DFT results

r²SCAN0 run on Ba3Au2Zn2As4 [P-3m1, No. 164] finished: calculated largest Eg near the Fermi energy = 0.585 eV, calculated HOMO-LUMO energy gap ΔEHL = 0.585 eV